1. ZrN in Fm-3m, Pt on Zr's site at the coherent twin boundary through the cations on (111): RPBE on r2SCAN geometries (remark: not checked against measurements; the reference site may not be converged; a lower structure may be missing) segregation energy at the site closest to the fault plane (negative = bound) -0.032 eV
2. Mo(110) (clean surface), surface Mo atom (bonded to 10 Mo, and to B of the adsorbate; level with the adsorbate-free surface's top heavy atom; one of 2 alike) beside reacted BCl3 (split into BCl (on Mo) and 2 × Cl (on Mo)), adsorbate coverage of 0.89 per nm²: r2SCAN on r2SCAN+rVV10 geometries (remark: other products may be lower) Bader charge on Mo in the ground state 0.10 e, final-state Bader charge of Mo, including the core-hole charge -0.38 e, range (max − min) of Mo 3d5/2 shifts over like atoms in the initial-state approximation 0.19 eV
3. InF3(01-12), reaction In* + 3 F* + 2 pyridine(g) → In vacancy + InF3(py)2(g) (py = pyridine) at a top In atom (originally bonded to 6 F), 1.17 nm² cell: HSE06-D3(BJ)//r2SCAN+rVV10 (remark: not checked against measurements) net reaction energy per atom removed 2.17 eV
4. B32 LiAl(110) with a flat, clean surface, primitive surface cell: r²SCAN (remark: not checked against measurements) fraction of electrons reflected into a different band 0.10